When Si3N4 (amorphous) is measured, the electron affinity is 2.1 eV. Within PBE0@PBE, the beta-Si3N4 (0001) surface (thickness t = 7.3 Å) is found to have a conduction band minimum below the vacuum level of 3.05 eV.

Within HSE06@PBE, the monoclinic Ga2S3 (010) surface (thickness t = 9.6 Å) is found to have a conduction band minimum below the vacuum level of 3.92 eV.

A sheet of BiSbSe2Te (R3m) (1 layer) was studied in PBE+D3(BJ), where its conduction band minimum below the vacuum level equals 4.64 eV.

the rhombohedral In4AlPAs4 (11-20) surface (R3m) (thickness t = 8.6 Å) was studied in DFT (r2SCAN), where its conduction band minimum below the vacuum level equals 3.97 eV.